Calculations on a Ga atom (bonded to 4 O; 3.34 Å from the defect) at an O vacancy (charge +2; the missing O was bonded to 1 In, 1 Ga and 2 Zn; nearest metals In at 2.4 Å, Zn at 2.4 Å, Ga at 2.6 Å, Zn at 3.0 Å and Zn at 3.2 Å) in amorphous InGaZnO4 quenched at 270 K/ps with LAK on r2SCAN geometries (remark: such values missed their lab check; a learned potential made the glass) yield a ⁷¹Ga quadrupolar coupling constant C_Q of 26.9 MHz.